| formula | space group | case | functional | remark | result |
|---|---|---|---|---|---|
| diamond cubic Si | Fd$\bar{3}$m | Mo substitutional, net charge: -1, unpaired electrons: 1, free-carrier scattering omitted | r2SCAN + T-matrix and Boltzmann transport | this method missed its lab check on dopants that give free carriers; leaves out scattering by the defect's spin or reorientation; sensitive to a small gap between the defect's levels | lattice heat conductivity for 1 × 10¹⁷ defects per cubic centimetre at 300 K 164 W m⁻¹ K⁻¹; 300 K lattice thermal conductivity at a defect density of 1E18 cm-3 158 W m⁻¹ K⁻¹; lattice thermal conductivity at 300 K for a defect concentration of 1 × 10¹⁹ cm⁻³ 132 W m⁻¹ K⁻¹; κ$_{latt}$(300 K) at a defect concentration of 1×10²⁰ cm⁻³ 72.7 W m⁻¹ K⁻¹ |
| 4H-SiC | - | Si-site Cd, 4H, Si(h) site, charge state +1, 3 unpaired electrons, free-carrier scattering neglected, defect concentration 1×10²⁰ cm⁻³, directionally averaged | HSE06 (partly with r2SCAN force constants) + T-matrix and Boltzmann transport | the same calculation in r2SCAN missed its lab check on dopants that give free carriers; leaves out scattering by the defect's spin or reorientation; from a small supercell, whose images affect the defect strongly | lattice thermal conductivity κ$_{L}$ at 300 K in the mass-only approximation for defect scattering 182 W m⁻¹ K⁻¹ |
| AlSb | F$\bar{4}$3m | interstitial Fe atom, charge state +1, 3 unpaired electrons, free-carrier scattering neglected | r2SCAN + T-matrix and Boltzmann transport | this method missed its lab check on dopants that give free carriers; the defect's scattering is probably a little low; leaves out scattering by the defect's spin or reorientation | lattice heat conductivity for 1 × 10¹⁷ defects per cubic centimetre at 300 K 62.7 W m⁻¹ K⁻¹; 300 K lattice thermal conductivity at a defect density of 1E18 cm-3 61.8 W m⁻¹ K⁻¹; lattice thermal conductivity at 300 K for a defect concentration of 1 × 10¹⁹ cm⁻³ 54.5 W m⁻¹ K⁻¹; κ$_{latt}$(300 K) at a defect concentration of 1×10²⁰ cm⁻³ 31.7 W m⁻¹ K⁻¹; phononic thermal conductivity at 300 K with 1 × 10²¹ defects per cubic centimetre 12.3 W m⁻¹ K⁻¹ |
| zinc-blende GeSi | F-43m | S on Ge's site, ordered model, neutral, 1e20 defects/cm³ | HSE06 (partly with r2SCAN force constants) + T-matrix and Boltzmann transport | the same calculation in r2SCAN missed its lab check; rough, as its electronic state depends on the k-points; the real, disordered material conducts heat much less well; rough, as a distortion around the defect is nearly unstable; the force constants are rough | phonon thermal conductivity at 300 K with mean free paths limited to 20 nm by boundary scattering 7.12 W m⁻¹ K⁻¹; phonon thermal conductivity at 300 K with mean free paths limited to 100 nm by boundary scattering 12.1 W m⁻¹ K⁻¹; phonon thermal conductivity at 300 K with mean free paths limited to 1000 nm by boundary scattering 15.7 W m⁻¹ K⁻¹ |
| monoclinic ZrO$_{2}$ | - | O-site H, three-coordinate oxygen site, charge state -1, defect density 1 × 10^20 cm^-3, without electron-phonon scattering, unit cell with a < b < c | r2SCAN + T-matrix and Boltzmann transport | this method missed its lab check on dopants that give free carriers; the defect's scattering is probably a little low; the change in the bonds probably reaches beyond the atoms calculated; the host's anharmonic force constants fit less well than usual; sensitive to a small gap between the defect's levels | κ$_{L}$ along a at 300 K 9.14 W m⁻¹ K⁻¹; lattice thermal conductivity along the b axis at 300 K 10.3 W m⁻¹ K⁻¹; κ$_{lat}$ normal to the ab plane at 300 K 8.14 W m⁻¹ K⁻¹ |
| alpha-GaN | - | Ga-site La, orientation-averaged, 1E20 defects/cm3, defect charge +1 e, 1 unpaired e⁻, free-carrier scattering not included | HSE06 (partly with r2SCAN force constants) + T-matrix and Boltzmann transport | the same calculation in r2SCAN missed its lab check on dopants that give free carriers; leaves out scattering by the defect's spin or reorientation; rough, as its electronic state depends on the k-points | lattice thermal conductivity κ$_{L}$ at 300 K in the mass-only approximation for defect scattering 146 W m⁻¹ K⁻¹ |
| diamond-cubic Ge | Fd$\bar{3}$m | Ir substitutional, uncharged, spin moment 1 μ$_{B}$ per defect, 1e20 defects per cm³ | r2SCAN + T-matrix and Boltzmann transport | this method missed its lab check; leaves out scattering by the defect's spin or reorientation | lattice thermal conductivity κ$_{L}$ at 300 K in the mass-only approximation for defect scattering 40.1 W m⁻¹ K⁻¹; LTC at 300 K with the defect modelled solely by changes in interatomic force constants 34.2 W m⁻¹ K⁻¹ |
| wurtzite AlN | P63mc | interstitial Ni, charge +1, 1 unpaired electron, no free-carrier scattering, 1e20 defects/cm³, averaged over directions | r2SCAN + T-matrix and Boltzmann transport | this method missed its lab check on dopants that give free carriers; the defect's scattering is probably a little low; leaves out scattering by the defect's spin or reorientation | phonon thermal conductivity at 300 K with mean free paths limited to 20 nm by boundary scattering 27.2 W m⁻¹ K⁻¹; phonon thermal conductivity at 300 K with mean free paths limited to 100 nm by boundary scattering 52.7 W m⁻¹ K⁻¹; phonon thermal conductivity at 300 K with mean free paths limited to 1000 nm by boundary scattering 77.2 W m⁻¹ K⁻¹ |
| alpha-Ga2O3 | R-3c | Ni on Ga's site, charge -1, 2 unpaired electrons, no free-carrier scattering, 1e20 defects/cm³, averaged over directions | PBEsol (partly with r2SCAN force constants) + T-matrix and Boltzmann transport | the same calculation in r2SCAN missed its lab check on dopants that give free carriers; the defect's scattering is probably a little low; leaves out scattering by the defect's spin or reorientation | phonon thermal conductivity at 300 K with mean free paths limited to 20 nm by boundary scattering 5.62 W m⁻¹ K⁻¹; phonon thermal conductivity at 300 K with mean free paths limited to 100 nm by boundary scattering 8.66 W m⁻¹ K⁻¹; phonon thermal conductivity at 300 K with mean free paths limited to 1000 nm by boundary scattering 12.7 W m⁻¹ K⁻¹ |
| wurtzite InN | - | N-site C, uncharged, spin moment 1 μ$_{B}$ per defect, 1e20 defects per cm³ | HSE06 (partly with r2SCAN force constants) + T-matrix and Boltzmann transport | the same calculation in r2SCAN missed its lab check; leaves out scattering by the defect's spin or reorientation; rough, as its electronic state depends on the k-points | phonon thermal conductivity normal to the c-axis at 300 K 43.9 W m⁻¹ K⁻¹; lattice thermal conductivity along the c axis at 300 K 58.7 W m⁻¹ K⁻¹ |
| BN | F$\bar{4}$3m | interstitial Zn atom, neutral charge state, defect density 1×10²⁰ cm⁻³ | HSE06 (partly with r2SCAN force constants) + T-matrix and Boltzmann transport | the same calculation in r2SCAN missed its lab check; from a small supercell, whose images affect the defect strongly | phonon thermal conductivity at 300 K with mean free paths limited to 20 nm by boundary scattering 48.6 W m⁻¹ K⁻¹; phonon thermal conductivity at 300 K with mean free paths limited to 100 nm by boundary scattering 97.4 W m⁻¹ K⁻¹; phonon thermal conductivity at 300 K with mean free paths limited to 1000 nm by boundary scattering 142 W m⁻¹ K⁻¹ |
| zinc-blende ZnSe | F-43m | P on Se's site, charge -1, no free-carrier scattering, 1e20 defects/cm³ | HSE06 (partly with r2SCAN force constants) + T-matrix and Boltzmann transport | the same calculation in r2SCAN missed its lab check on dopants that give free carriers; the defect's scattering is probably a little low | LTC at 300 K with the defect modelled solely by changes in interatomic force constants 16.4 W m⁻¹ K⁻¹ |
| bixbyite In2O3 | Ia-3 | N on O's site, charge -1, no free-carrier scattering | r2SCAN + T-matrix and Boltzmann transport | this method missed its lab check on dopants that give free carriers; the defect's scattering is probably a little low | lattice heat conductivity for 1 × 10¹⁷ defects per cubic centimetre at 300 K 13.4 W m⁻¹ K⁻¹; 300 K lattice thermal conductivity at a defect density of 1E18 cm-3 13.4 W m⁻¹ K⁻¹; lattice thermal conductivity at 300 K for a defect concentration of 1 × 10¹⁹ cm⁻³ 13.4 W m⁻¹ K⁻¹; κ$_{latt}$(300 K) at a defect concentration of 1×10²⁰ cm⁻³ 13.2 W m⁻¹ K⁻¹; phononic thermal conductivity at 300 K with 1 × 10²¹ defects per cubic centimetre 11.8 W m⁻¹ K⁻¹ |
| B4 ZnO | - | O-site N, orientation-averaged, defect charge +1, spin moment 2 μ$_{B}$, concentration 1·10²⁰ cm⁻³, neglecting scattering by free electrons and holes | r2SCAN + T-matrix and Boltzmann transport | this method missed its lab check on dopants that give free carriers; the defect's scattering is probably a little low; leaves out scattering by the defect's spin or reorientation; sensitive to a small gap between the defect's levels | LTC at 300 K with the defect modelled solely by changes in interatomic force constants 34.3 W m⁻¹ K⁻¹ |
| alpha-Al2O3 | R-3c | Cr on Al's site, charge -1, 4 unpaired electrons, no free-carrier scattering, 1e20 defects/cm³ | PBEsol (partly with r2SCAN force constants) + T-matrix and Boltzmann transport | the same calculation in r2SCAN missed its lab check on dopants that give free carriers; the defect's scattering is probably a little low; leaves out scattering by the defect's spin or reorientation; sensitive to a small gap between the defect's levels | phonon thermal conductivity normal to the c-axis at 300 K 29.0 W m⁻¹ K⁻¹; lattice thermal conductivity along the c axis at 300 K 29.0 W m⁻¹ K⁻¹ |
| rock-salt MgO | - | interstitial Al atom, q = +1, no scattering by free electrons or holes | r2SCAN + T-matrix and Boltzmann transport | this method missed its lab check on dopants that give free carriers; the defect's scattering is probably a little low | lattice heat conductivity for 1 × 10¹⁷ defects per cubic centimetre at 300 K 53.7 W m⁻¹ K⁻¹; 300 K lattice thermal conductivity at a defect density of 1E18 cm-3 53.1 W m⁻¹ K⁻¹; lattice thermal conductivity at 300 K for a defect concentration of 1 × 10¹⁹ cm⁻³ 48.4 W m⁻¹ K⁻¹; κ$_{latt}$(300 K) at a defect concentration of 1×10²⁰ cm⁻³ 30.0 W m⁻¹ K⁻¹; phononic thermal conductivity at 300 K with 1 × 10²¹ defects per cubic centimetre 11.6 W m⁻¹ K⁻¹ |
| rutile GeO$_{2}$ | P4$_{2}$/mnm | interstitial B atom, charge state +3, free-carrier scattering neglected, directionally averaged | r2SCAN + T-matrix and Boltzmann transport | this method missed its lab check on dopants that give free carriers; the defect's scattering is probably a little low | lattice heat conductivity for 1 × 10¹⁷ defects per cubic centimetre at 300 K 53.5 W m⁻¹ K⁻¹; 300 K lattice thermal conductivity at a defect density of 1E18 cm-3 53.2 W m⁻¹ K⁻¹; lattice thermal conductivity at 300 K for a defect concentration of 1 × 10¹⁹ cm⁻³ 50.7 W m⁻¹ K⁻¹; κ$_{latt}$(300 K) at a defect concentration of 1×10²⁰ cm⁻³ 37.1 W m⁻¹ K⁻¹; phononic thermal conductivity at 300 K with 1 × 10²¹ defects per cubic centimetre 16.3 W m⁻¹ K⁻¹ |
| beta-Si$_{3}$N$_{4}$ | P6$_{3}$/m | interstitial P atom, orientation-averaged, 1E20 defects/cm3, defect charge +2 e, 1 unpaired e⁻, free-carrier scattering not included | PBEsol (partly with r2SCAN force constants) + T-matrix and Boltzmann transport | the same calculation in r2SCAN missed its lab check on dopants that give free carriers; the defect's scattering is probably a little low; leaves out scattering by the defect's spin or reorientation; this method makes the pure crystal's conductivity far too high | lattice thermal conductivity κ$_{L}$ at 300 K with the defect modeled as a massless force-constant perturbation 102 W m⁻¹ K⁻¹ |